{"compound": "4H-SiC grown at T = 2200 °C with anion share 0.9 and doped with Al to 10^20.7 cm^-3", "method": "r2SCAN", "log₁₀ of the hole density in cm⁻³": 20.70, "acceptor ionization energy E_A [eV]": 0.160, "chemical-potential supersaturation [eV]": 0.0636}